Computed values

optB88-vdW//rev-vdW-DF2 run on reaction Al(MeCp)* → Al* + (MeCp)* on Al-terminated D023-ZrAl3(110) (remark: this method puts whole depositions too far uphill) finished: ΔE of reaction with adsorbates at infinite separation = -0.05 eV
HSE06 on r²SCAN geometries run on amorphous ternary oxide containing indium and zinc in a mole ratio of 1 to 1, In atom (bonded to 5 O; 3.98 Å from the defect) at an O vacancy (charge 0; the missing O was bonded to 1 In and 3 Zn; nearest metals In at 1.9 Å, Zn at 2.0 Å, Zn at 2.3 Å, Zn at 2.4 Å and In at 2.9 Å) (remark: such values missed their lab check, which had only other elements; a learned potential made the glass; it may ionize in a larger cell; the sign means little, as η is near 1) finished: QCC C_Q for In-115 = -142 MHz